DFT results

Q: What does transition-state theory on r2SCAN+rVV10 (no better than guessing on published processes) give for the initial uptake of dicarbonyl(cyclopentadienyl)(ethyl)ruthenium with no inhibitor on TiN(111), with a full layer of O in the places of the next N, and H on one O in three versus amorphous SiO2 with 4.1 OH per nm² (precursor at 10 Pa) (remark: this method missed its lab check on sticking probabilities; first steps on ideal surfaces, not a film's selectivity; one patch of a glass that a learned potential made; the slab has a lower form; this approach missed its lab check on selectivity; uptake on SiO2 is rough; uptake on oxidised TiN is rough)?
A: The log10 of the uptake rate on oxidised TiN over that on SiO$_{2}$ at 150 °C is -9.4, the log10 of the uptake rate on oxidised TiN over that on SiO$_{2}$ at 250 °C is -7.9 and the log10 of the uptake rate on oxidised TiN over that on SiO$_{2}$ at 350 °C is -6.9.